Simulation summary

Compound & Symmetry & System & Theory & Remark & Spectral width of the emission at T = 0 K (e⁻ capture, initial q = +1) [eV] \\
\hline
monoclinic HfO$_{2}$ & P2$_{1}$/c, no. 14 & As$_\text{Hf}$, spin-polarized, total moment 0 μB at charge state +1 and 1 μB at charge state 0 & DD-r²SCAN & one charge is never the lowest (negative U); such values missed their lab check & 0.56 \\